DFT (r2SCAN) gives In2Sc3YN6 (space group P3m1) (+1.5% biaxial strain in the (10-10) plane) (remark: without LO-TO splitting) a highest phonon wavenumber at q = 0 (without LO–TO splitting) of 622 cm^-1.

DFT (PBEsol) gives CdHg4Se2Te3 (space group Imm2) (-0.5% biaxial strain in the (010) plane) a volume per atom of 31.9 Å3/atom.

DFT (PBEsol) predicts that NiCo2Si3P6 (space group C2) (+2.4% biaxial strain in the (010) plane) has a DOS within ~0.4 eV of EF of 0.486 states/eV per atom, an E(ε) − E(0) of 8.023 meV/atom and an average in-plane stress (tensile positive) of 3.388 GPa.

GAM gives Hg3ZnSeTe3 (space group Pmm2) (+0.8% biaxial strain in the (001) plane) (remark: without LO-TO splitting) a highest phonon wavenumber at q = 0 (without LO–TO splitting) of 145 cm^-1.

EAM (force field) gives AgTiZr (space group P4/nmm) a G_VRH of 27.07 GPa, a Hill-averaged Young's modulus of 74.55 GPa, an elastic modulus C11 of 140.2 GPa, an elastic modulus C12 of 66.21 GPa, an elastic modulus C13 of 97.38 GPa and an elastic modulus C33 of 108.0 GPa.

hybrid DFT (HSE06) gives hexagonal CrSi2 (+3% uniaxial strain along [11-20]) a lowest optical phonon frequency at Γ (imaginary shown as negative) of 214.0 cm^-1.

HISS predicts that In2ZnSe4 (space group P-42m) has an electron effective mass m* of 0.16 m0.

rMGGAC gives PtGe (space group P213) a DOS within ~0.2 eV of EF of 0.314 states/eV per atom.

hybrid DFT (HSE06) predicts that GaMo4C2As (space group P-6m2) (on the lattice of V4GaC2As) has a theoretical band gap of 0.00 eV.

DD-RSH-CAM gives BaSrAl4S4Se4 (space group C222) (at 6 GPa) a theoretical band gap of 4.83 eV.

DFT (PBEsol) predicts that PtCd2O4 (space group Pbam) has an electron effective mass m* of 0.26 m0.

DFT-LDA predicts that Zn2Si2PAs3 (space group C2) (+3% biaxial strain in the (001) plane) has an E(ε) − E(0) of 16.93 meV/atom and an average in-plane stress (tensile positive) of 4.435 GPa.

DFT (PBEsol) gives SrRb2Se2O8 (space group R-3m) a G_VRH of 17.16 GPa, a Hill-averaged Young's modulus of 44.78 GPa, an elastic modulus C11 of 60.67 GPa, an elastic modulus C12 of 33.71 GPa, an elastic modulus C13 of 22.03 GPa and an elastic modulus C33 of 67.89 GPa.

DFT (r2SCAN) predicts that ZrSi2 (space group Cmcm) (at 9 GPa) has a theoretical band gap of 0.00 eV. When ZrSi2 (Cmcm) at ambient pressure is measured, the band gap is 0 eV (metallic, no gap).

PET-MAD-S 1.6 (machine-learned potential) predicts that W2Nb2CN3 (space group P3m1) has a ΔHf of -0.68 eV per atom.

revTPSS predicts that omega-phase Nb has a theoretical band gap of 0.00 eV. In the lab, Nb (Im-3m) shows a band gap of 0 eV (a metal, no gap).

hybrid DFT (HSE06) gives Pb4GeSn3 (space group Cmm2) a volume per atom of 36.6 Å3/atom.

MACE-MPA-0 (machine-learned potential) gives BaSr2BN3 (space group P4/mmm) a lowest optical phonon frequency at Γ (imaginary shown as negative) of 57.26 cm^-1.

PET-MAD-S 1.6 (machine-learned potential) gives In2RhIr (space group Pmmm) (remark: doubtful: it relaxed to a cell whose proportions differ from the given one's by over 8%; without LO-TO splitting) a highest phonon wavenumber at q = 0 (without LO–TO splitting) of 194 cm^-1.

DFT-LDA predicts that B2NP (space group Pmn21) (+5.4% shear strain between [100] and [010]) has an E(ε) − E(0) of 16.43 meV/atom and a shearing stress of 11.42 GPa.

DFT (PBEsol) predicts that CuAgSi (space group F-43m) has an elastic modulus C44 of 34.13 GPa, a ħω_p (directional average) of 8.742 eV, a direction-averaged resistivity scaling figure of merit (ρ0λ) of 7.179 10⁻¹⁶ Ω m², a Voigt-Reuss-Hill Poisson ratio ν_VRH of 0.381, a speed of sound (longitudinal, polycrystalline) of 4.720 km/s and a polycrystalline transverse sound velocity of 2.072 km/s.

WC predicts that HfScS (space group P4/nmm) has a DOS within ~0.2 eV of EF of 0.743 states/eV per atom.

DFT (PBEsol) predicts that Cs4SSe (space group R-3m) has an elastic modulus C33 of 21.30 GPa, an elastic modulus C44 of 6.89 GPa, a Voigt-Reuss-Hill Poisson ratio ν_VRH of 0.326, a speed of sound (longitudinal, polycrystalline) of 2.378 km/s, a polycrystalline transverse sound velocity of 1.208 km/s and a ΘD (elastic) of 113.4 K.

PET-OMAD-S (machine-learned potential) predicts that AlB2As2Sb (space group Imm2) (remark: without LO-TO splitting) has a highest phonon wavenumber at q = 0 (without LO–TO splitting) of 641 cm^-1.